DFT results

r²SCAN predicts that vanadium on the Mg site in chalcopyrite MgGeP2 (site fraction 1/8) has a ΔE_sub of 1.27 eV.
WC gives O substituting for N in GaAlNP [Pmc21] (1 in 8) (remark: doubtful: it includes the strain energy of another functional's geometry) a ΔE_sub of -1.87 eV.
LDA predicts that Sr substituting for Cs in CsCl2 [I4/mmm] (1 in 10) (remark: doubtful: it includes the strain energy of another functional's geometry) has a ΔE_sub of -2.12 eV.
PET-MAD-S 1.6 (machine-learned potential) predicts that Sr on the K site in triclinic KAuBr6 [P-1, No. 2] (site fraction 1/4) has a ΔE_sub of -2.56 eV.
SevenNet-0 (machine-learned potential) predicts that Ta on the Sn site in cubic Ti3Sn [Pm-3m, No. 221] (site fraction 1/8) has a ΔE_sub of 1.70 eV.
r²SCAN predicts that Pb on the Cr site in C15 TaCr2 (site fraction 1/16) has a ΔE_sub of 2.14 eV.
GAM gives Fe substituting for Ni (site 1 of 2) in Ni3AgAl4 [P4/mmm] (1 in 12) (remark: doubtful: it includes the strain energy of another functional's geometry) a ΔE_sub of 0.90 eV.
r²SCAN gives Ge substituting for As (site 1 of 2) in Ga2Al2As3Sb [Cmm2] (1 in 12) (remark: doubtful) a ΔE_sub of 1.53 eV.
r²SCAN predicts that Hg substituting for Ga in FeCo2Ga [Fm-3m] (1 in 8) has a ΔE_sub of 2.60 eV.
SOGGA gives Sb on the S site (next to 2 Sn and 1 Zr) in a sheet of ZrSnS2Te2 (site fraction 1/12) a ΔE_sub of 1.85 eV.
SevenNet-0 (machine-learned potential) gives Cu substituting for Ga in wurtzite GaP [P63mc] (1 in 18) a ΔE_sub of 1.51 eV.
rVV10 predicts that B on the C site in hexagonal V4ZnGeC2 [P-6m2, No. 187] (site fraction 1/8) (remark: doubtful: it includes the strain energy of another functional's geometry) has a ΔE_sub of 0.60 eV.
r2SCAN+D3(BJ) predicts that N on the S site (site 6 of 8) in monoclinic Hf2ZrTaS8 [Cm, No. 8] (site fraction 1/16) (remark: doubtful) has a ΔE_sub of 0.41 eV.
r²SCAN predicts that B on the N site in cubic antiperovskite PdCu3N (site fraction 1/7) has a ΔE_sub of 0.12 eV.
PBEsol gives Se on the Zn site in spinel ZnGa2O4 (site fraction 1/4) a ΔE_sub of 4.75 eV.
r²SCAN predicts that N on the S site in cubic Cu3AsS4 [P-43m, No. 215] (site fraction 1/16) has a ΔE_sub of 1.87 eV.
PBEsol gives P on the As site (site 4 of 7) in orthorhombic Ga4Al3As7 [Imm2, No. 44] (site fraction 1/14) a ΔE_sub of -0.14 eV.
vdW-DF-C09 predicts that In on the Ga site (site 4 of 7) in trigonal Ga7AlSe5S3 [P3m1, No. 156] (site fraction 1/21) (remark: doubtful: it includes the strain energy of another functional's geometry) has a ΔE_sub of 0.26 eV.
r2SCAN+rVV10 gives Li on the Pd site in cubic PdAl2 [Fm-3m, No. 225] (site fraction 1/8) a ΔE_sub of 2.65 eV.
HSE06 predicts that Mg substituting for Ag (13-fold site) in Ag4CuIn [P4/mmm] (1 in 16) (remark: doubtful) has a ΔE_sub of -0.48 eV.
MACE-MPA-0+D3(BJ) (machine-learned potential) predicts that Br on the S site (site 1 of 3) in trigonal HfPt2S3Se3 [P3m1, No. 156] (site fraction 1/12) has a ΔE_sub of 0.50 eV.
vdW-DF-C09 gives S on the P site in monoclinic W3P [C2, No. 5] (site fraction 1/8) (remark: doubtful: it includes the strain energy of another functional's geometry) a ΔE_sub of 0.85 eV.
r²SCAN predicts that Pb on the Ba site in cubic double perovskite Ba2ZnReO6 (site fraction 1/8) has a ΔE_sub of 4.65 eV.
r²SCAN gives Sn on the Ga site in orthorhombic BaAu2GaGe [Cmme, No. 67] (site fraction 1/6) a ΔE_sub of 0.03 eV.